We ran r²SCAN+U+rVV10 on RbMnRuCl6 in P312 and found that its conduction-band density-of-states effective mass is 3.3 m_e, its Nc at 300 K is 1.5e+20 cm^-3, its ΔE to next CB (same spin) is 1.55 eV, its energy distance to the bottom of the conduction band of opposite spin is 1.42 eV, its hole effective mass mp* is 8.8 m_e and its density of states effective mass of holes is 6.9 m_e. When Na2PbHf3O8 in R3m is calculated with DFT (r2SCAN), the conduction-band density-of-states effective mass is 3.0 m_e, the Nc at 300 K is 1.3e+20 cm^-3, the energy offset of the second conduction band from the first is 0.00 eV, the hole effective mass mp* is 1.4 m_e, the density of states effective mass of holes is 4.2 m_e and the valence band effective density of states Nv at 300 K is 2.1e+20 cm^-3. We ran r²SCAN+rVV10 on Tl2ThSnS4 in P2/m and found that its conduction-band density-of-states effective mass is 0.44 m_e, its Nc at 300 K is 7.3e+18 cm^-3, its energy offset of the second conduction band from the first is 0.11 eV, its hole effective mass mp* is 0.35 m_e, its density of states effective mass of holes is 0.45 m_e and its valence band effective density of states Nv at 300 K is 7.7e+18 cm^-3. When YTiSi2O7 in C2 is calculated with r²SCAN+U, the conduction-band density-of-states effective mass is 13 m_e, the Nc at 300 K is 1.2e+21 cm^-3, the ΔE to next CB (same spin) is 0.00 eV, the energy distance to the bottom of the conduction band of opposite spin is 0.62 eV, the hole effective mass mp* is 30 m_e and the density of states effective mass of holes is 18 m_e. When Tl4HoTm3S8 in R-3m is calculated with r²SCAN+rVV10, the conduction-band density-of-states effective mass is 1.1 m_e, the Nc at 300 K is 2.8e+19 cm^-3, the energy offset of the second conduction band from the first is 0.04 eV, the hole effective mass mp* is 0.36 m_e, the density of states effective mass of holes is 0.42 m_e and the valence band effective density of states Nv at 300 K is 6.8e+18 cm^-3. We ran DFT (r2SCAN) on Cu6SnWS8 in F-43m and found that its conduction-band density-of-states effective mass is 0.23 m_e, its Nc at 300 K is 2.7e+18 cm^-3, its energy offset of the second conduction band from the first is 0.59 eV, its hole effective mass mp* is 1.1 m_e, its density of states effective mass of holes is 3.4 m_e and its valence band effective density of states Nv at 300 K is 1.6e+20 cm^-3. When half-Heusler TaRuSb is calculated with DFT (r2SCAN), the conduction-band density-of-states effective mass is 0.71 m_e, the Nc at 300 K is 1.5e+19 cm^-3, the energy offset of the second conduction band from the first is 1.04 eV, the hole effective mass mp* is 0.70 m_e, the density of states effective mass of holes is 2.8 m_e and the valence band effective density of states Nv at 300 K is 1.2e+20 cm^-3. We ran DFT (r2SCAN) on Sr2BiRhO6 in C2/m and found that its conduction-band density-of-states effective mass is 2.2 m_e, its Nc at 300 K is 8.4e+19 cm^-3, its energy offset of the second conduction band from the first is 2.01 eV, its hole effective mass mp* is 2.0 m_e, its density of states effective mass of holes is 2.1 m_e and its valence band effective density of states Nv at 300 K is 7.8e+19 cm^-3. We ran r²SCAN+rVV10 on Rb4ZnSb2 in R-3m and found that its conduction-band density-of-states effective mass is 0.26 m_e, its Nc at 300 K is 3.3e+18 cm^-3, its energy offset of the second conduction band from the first is 1.32 eV, its hole effective mass mp* is 3.1 m_e, its density of states effective mass of holes is 8.1 m_e and its valence band effective density of states Nv at 300 K is 5.8e+20 cm^-3. We ran r²SCAN+rVV10 on Cs2TeI4Br2 in I4/mmm and found that its conduction-band density-of-states effective mass is 0.84 m_e, its Nc at 300 K is 1.9e+19 cm^-3, its energy offset of the second conduction band from the first is 1.20 eV, its hole effective mass mp* is 1.1 m_e, its density of states effective mass of holes is 3.1 m_e and its valence band effective density of states Nv at 300 K is 1.4e+20 cm^-3. We ran r²SCAN+rVV10 on Bi3AsTe6 in R3m and found that its conduction-band density-of-states effective mass is 0.30 m_e, its Nc at 300 K is 4.1e+18 cm^-3, its energy offset of the second conduction band from the first is 0.29 eV, its hole effective mass mp* is 0.30 m_e, its density of states effective mass of holes is 0.39 m_e and its valence band effective density of states Nv at 300 K is 6.2e+18 cm^-3. We ran DFT (r2SCAN) on LiHg2IO6 in R-3 and found that its conduction-band density-of-states effective mass is 0.31 m_e, its Nc at 300 K is 4.2e+18 cm^-3, its energy offset of the second conduction band from the first is 2.10 eV, its hole effective mass mp* is 2.3 m_e, its density of states effective mass of holes is 3.6 m_e and its valence band effective density of states Nv at 300 K is 1.7e+20 cm^-3. We ran DFT (r2SCAN) on AgScW2O8 in P1 and found that its conduction-band density-of-states effective mass is 4.7 m_e, its Nc at 300 K is 2.5e+20 cm^-3, its energy offset of the second conduction band from the first is 0.30 eV, its hole effective mass mp* is 2.8 m_e, its density of states effective mass of holes is 3.6 m_e and its valence band effective density of states Nv at 300 K is 1.7e+20 cm^-3. We ran r²SCAN+rVV10 on Rb12O5F2 in C2/m and found that its conduction-band density-of-states effective mass is 0.41 m_e, its Nc at 300 K is 6.5e+18 cm^-3, its energy offset of the second conduction band from the first is 1.27 eV, its hole effective mass mp* is 7.3 m_e, its density of states effective mass of holes is 8.0 m_e and its valence band effective density of states Nv at 300 K is 5.7e+20 cm^-3. Experiment gives Si (Fd-3m) a hole mass of 0.5 m_e (single effective mass). When Si in Pbam is calculated with DFT (r2SCAN), the conduction-band density-of-states effective mass is 1.1 m_e, the Nc at 300 K is 2.8e+19 cm^-3, the energy offset of the second conduction band from the first is 0.00 eV, the hole effective mass mp* is 0.30 m_e, the density of states effective mass of holes is 0.67 m_e and the valence band effective density of states Nv at 300 K is 1.4e+19 cm^-3. We ran DFT (r2SCAN) on Ba3(BO3)(PO4) in P6_3mc and found that its conduction-band density-of-states effective mass is 0.69 m_e, its Nc at 300 K is 1.4e+19 cm^-3, its energy offset of the second conduction band from the first is 0.19 eV, its hole effective mass mp* is 2.3 m_e, its density of states effective mass of holes is 4.1 m_e and its valence band effective density of states Nv at 300 K is 2.1e+20 cm^-3.